DFT results

crystal & symmetry & case & functional & remark & formation enthalpy [eV/atom] \\
\hline
Ti3Si5Ge & C2 & - & r2SCAN & - & -0.48 \\
TiFeSi & P6₃/mmc, #194 & - & PET-OMat-S (machine-learned potential) & - & -0.54 \\
HfNi₄S₄ & I4̄2m, #121 & - & MS1 & - & -0.38 \\
Ir₂Si & Fm3̄m, #225 & - & PBEsol & - & -0.47 \\
BaLa3Te4 & Cmmm & - & r2SCAN & - & -1.88 \\
Mg₄SSeTe₂ & C2/m, #12 & - & r2SCAN & - & -1.21 \\
Ni6Ga2Zn & C2/m & - & r²SCAN+rVV10 & doubtful: it includes the strain energy of another functional's geometry & -0.18 \\
Sc4O & Cmce & - & PBEsol & - & -1.22 \\
Pt₂SnSi & P2₁/m, #11 & - & LDA & doubtful: it includes the strain energy of another functional's geometry & -0.56 \\
Ni4Cu5Sn3 & P3m1 & - & MACE-MPA-0 (machine-learned potential) & - & -0.04 \\
Hf₆Ga₂B & P4/mmm, #123 & - & r2SCAN & - & -0.32 \\
UWN₄ & P4/mmm, #123 & - & PBEsol & - & -0.54 \\
NaCrTe₂ & P3̄m1, #164 & - & PET-OMat-S (machine-learned potential) & - & -0.53 \\
CsMnBr₃ & Pm3̄m, #221 & - & GAM & doubtful: it includes the strain energy of another functional's geometry & -1.39 \\
Sr₂Cu₆Sn & C2/m, #12 & - & SOGGA11 & - & -0.11 \\
CaMnPH & P63mc & - & MS-B86bl & not the ground state; doubtful: it relaxed to a cell whose proportions differ from the given one's by over 8% & -0.61 \\
Fe₂CoPd & P6̄m2, #187 & - & MACE-MPA-0 (machine-learned potential) & - & 0.07 \\
Ca₂MgSi₂Se₇ & P4̄2₁m, #113 & - & SCAN & doubtful: it includes the strain energy of another functional's geometry & -1.19 \\
TaFeN₄ & P2₁2₁2, #18 & - & HSE06 & - & 0.16 \\
SrOsFeS₆ & P3̄1m, #162 & - & mBEEF & doubtful: it includes the strain energy of another functional's geometry & -0.40 \\
Co3Cu7 & C2/m & - & OFR2 & doubtful: it includes the strain energy of another functional's geometry & 0.16 \\
Sc₄IrPt₂Zn & R3̄m, #166 & - & PET-OMAD-S (machine-learned potential) & - & -0.98 \\
CuCoBr₂I₂ & P1, #1 & - & PBEsol & - & -0.34 \\
NaSbTe2 & Amm2 & P1 order with 50% unlike pairs & r2SCAN & - & -0.53 \\
Nb3Co8Pt & P3m1 & - & PBEsol & - & -0.26 \\
In₄B₂Sb₃As₃ & P4̄m2, #115 & - & PBEsol & - & 0.22 \\
KAg₂SbCl₆ & R3, #146 & - & PBEsol & - & -0.93 \\
WCo4Pt & F-43m & - & r2SCAN & doubtful & 0.00 \\
CoPt₃Ni₁₂ & P4/mmm, #123 & - & r2SCAN & doubtful: it includes the strain energy of another functional's geometry & -0.06 \\
Hf₃S₃Se₂Te & Cm, #8 & - & rev-vdW-DF2 & - & -1.26 \\
BaRuO₄ & I4₁/a, #88 & - & PBEsol & not the ground state & -1.65 \\
In₂TeSe & P3̄m1, #164 & - & RPA@r²SCAN & - & -0.50 \\